1. orthorhombic Mg$_4$CdSSe$_4$ (Imm2): GGA-PBEsol incompressibility 51 GPa
2. CdSe (P21/m), at 1.5 GPa: HSE calculated band gap 0.95 eV; vs measured: CdSe (hexagonal, P63mc) at ambient pressure: band gap 1.8 eV
3. Zr2PdGe (P4/mmm): DFT-LDA enthalpy of formation -0.66 eV/atom
4. tetragonal AgCuAl$_2$S$_4$ (I$\bar{4}$2m): SOGGA11 (remark: doubtful: it includes the strain energy of another functional's geometry) enthalpy of formation -0.68 eV/atom
5. tetragonal YScV$_2$O$_8$ (I$\bar{4}$): MS-PBEl cell volume per atom 11.4 Å³/atom
6. tetragonal LaPd$_5$Al$_2$ (I4/mmm): PET-OMat-S (machine-learned potential) C$_{44}$ 45.39 GPa, ν$_H$ 0.347, speed of sound (longitudinal, polycrystalline) 4.365 km s⁻¹, polycrystalline shear wave velocity 2.115 km s⁻¹, elastic-constant Debye temperature T$_D$ 275.9 K
7. rhombohedral barium titanate (R3m), +1.6% biaxial strain in the (11-20) plane, other dimensions held: BEEF-vdW calculated band gap 2.78 eV; vs measured: unstrained BaTiO3 (P4mm): band gap 3.3 eV
8. trigonal InGa$_3$As$_3$Sb (P3m1): GGA-PBEsol lowest zone-center optical phonon frequency (negative if imaginary) 37.53 cm^-1
9. InAl4P3Sb2 (R3m): GGA-PBEsol polycrystalline shear wave velocity 3.016 km s⁻¹, elastic-constant Debye temperature T$_D$ 343.6 K
10. chromatite (calcium chromate): PET-OMAD-S (machine-learned potential) C$_{44}$ 32.26 GPa, ν$_H$ 0.317, speed of sound (longitudinal, polycrystalline) 6.036 km s⁻¹, polycrystalline shear wave velocity 3.126 km s⁻¹, elastic-constant Debye temperature T$_D$ 437.7 K
11. Al2PAs (Pmc21), at 6 GPa: HSE calculated smallest direct gap 2.451 eV
12. trigonal ZrNb$_3$C$_2$P$_2$ (P3m1): PET-MAD-S 1.6 (machine-learned potential) incompressibility 191 GPa